DFT results

| formula | space group | case | theory | remark | result | observed |
|---|---|---|---|---|---|---|
| Cr4MnFeB4 | P4/m | on the lattice of Mo4MnFeB4 | DFT (PBEsol) | - | electronic density of states near the Fermi level (within about 0.2 eV) 0.843 states/eV per atom; degree of spin polarisation around E_F 13.93 %; highest spin moment of any atom 1.977 μ_B | - |
| TaNb3As2P2 | Cm | +1% biaxial strain in the (001) plane | DFT (PBEsol) | doubtful | electronic density of states near the Fermi level (within about 0.2 eV) 0.166 states/eV per atom | - |
| Pt | Fm-3m | - | WC | - | electronic density of states near the Fermi level (within about 0.2 eV) 1.810 states/eV per atom; mean Fermi velocity ⟨v_F⟩ 4.228 10⁵ m/s; G_VRH 65.30 GPa; E_Hill 182.1 GPa; elastic stiffness coefficient c11 348.9 GPa; elastic stiffness coefficient c12 257.5 GPa | shear modulus 61 GPa (fcc, commercial purity), Young's modulus 168 GPa (isotropic), C11 346.7 GPa (cubic, single crystal), C12 251 GPa (fcc) |
| NbC | P6₃/mmc | - | DFT (PBEsol) | - | electronic density of states near the Fermi level (within about 0.2 eV) 0.481 states/eV per atom | - |
| Sn₂Se₃Te | P3m1 | - | DFT-LDA | - | electronic density of states near the Fermi level (within about 0.2 eV) 0.505 states/eV per atom | - |
| WP | P6̄m2 | - | DFT (PBEsol) | - | electronic density of states near the Fermi level (within about 0.2 eV) 0.383 states/eV per atom; mean Fermi velocity ⟨v_F⟩ 6.821 10⁵ m/s | - |
| Sn₃Ge₇ | Cm | - | optB88-vdW | - | electronic density of states near the Fermi level (within about 0.2 eV) 0.090 states/eV per atom | - |
| BiI₂ | I4/mmm | - | vdW-DF-cx | - | electronic density of states near the Fermi level (within about 0.2 eV) 0.608 states/eV per atom; mean Fermi velocity ⟨v_F⟩ 5.387 10⁵ m/s; direction-averaged ω_p 3.965 eV; unscreened plasma energy in the basal plane 4.370 eV; c-axis unscreened plasma energy 2.996 eV; directionally averaged resistivity–mean free path product 18.02 10⁻¹⁶ Ω m² | - |
| MoReS₄ | Cm | +2.4% [010] uniaxial strain, lateral dimensions fixed | DFT (PBEsol) | - | electronic density of states near the Fermi level (within about 0.2 eV) 0.509 states/eV per atom | - |
| InGaBSb₃ | P3m1 | - | RPBE | - | electronic density of states near the Fermi level (within about 0.2 eV) 0.103 states/eV per atom | - |
| MoWP₂Br₂ | P6̄m2 | - | LAK | - | electronic density of states near the Fermi level (within about 0.2 eV) 1.008 states/eV per atom | - |
| BaSrZr₂S₆ | P6̄m2 | lattice fixed to that of BaSrTi₂S₆ | DFT-LDA | - | electronic density of states near the Fermi level (within about 0.2 eV) 0.207 states/eV per atom | - |
| CoPt₂NiAl₄ | I4mm | -2% equibiaxial strain in (001) | DFT (PBEsol) | - | electronic density of states near the Fermi level (within about 0.2 eV) 0.486 states/eV per atom; highest spin moment of any atom 0.000 μ_B; strain-induced change in total energy 3.800 meV atom⁻¹; average in-plane stress (tensile positive) -1.758 GPa | - |
| AuBe | R3̄m | - | DFT (PBEsol) | - | electronic density of states near the Fermi level (within about 0.2 eV) 0.319 states/eV per atom; G_VRH 27.82 GPa; E_Hill 78.67 GPa; ΔE (vs. P213 phase) 238.5 meV atom⁻¹ | - |
| Ta₂NbPN₂ | Pm | - | DFT (PBEsol) | - | electronic density of states near the Fermi level (within about 0.2 eV) 0.243 states/eV per atom | - |
| ScNbCS | R3m | - | r2SCAN+rVV10 | - | electronic density of states near the Fermi level (within about 0.2 eV) 0.275 states/eV per atom; mean Fermi velocity ⟨v_F⟩ 3.241 10⁵ m/s | - |
| YMoSe₃ | P3m1 | - | DFT (PBE) | - | electronic density of states near the Fermi level (within about 0.2 eV) 0.490 states/eV per atom; degree of spin polarisation around E_F 1.89 %; highest spin moment of any atom 0.913 μ_B | - |
| Nb₄AsP₃ | Cm | - | DFT (PBEsol) | doubtful | electronic density of states near the Fermi level (within about 0.2 eV) 0.161 states/eV per atom | - |
| Ni₂CuAl₂ | P3m1 | - | DFT (PBE) | - | electronic density of states near the Fermi level (within about 0.2 eV) 0.551 states/eV per atom | - |
| Cu₃ZnO₄ | Pmm2 | - | DFT (PBEsol) | - | electronic density of states near the Fermi level (within about 0.2 eV) 0.527 states/eV per atom | - |
| PdCoSi₂ | Pmc2₁ | - | DFT (PBEsol) | - | electronic density of states near the Fermi level (within about 0.2 eV) 0.296 states/eV per atom | - |
| SnSeTe | - | 2D form, biaxial in-plane strain ε = +2.4% | DFT-LDA | - | electronic density of states near the Fermi level (within about 0.2 eV) 0.330 states/eV per atom; mean in-plane stress (σ_xx + σ_yy)/2 (negative in compression) 1.547 N/m | - |
| CoPdSbAs | Pmm2 | - | DFT (PBEsol) | - | electronic density of states near the Fermi level (within about 0.2 eV) 0.569 states/eV per atom | - |
| NaVO₂ | R3̄m | - | DFT (PBEsol) | not the ground state | electronic density of states near the Fermi level (within about 0.2 eV) 0.762 states/eV per atom; mean Fermi velocity ⟨v_F⟩ 0.928 10⁵ m/s | - |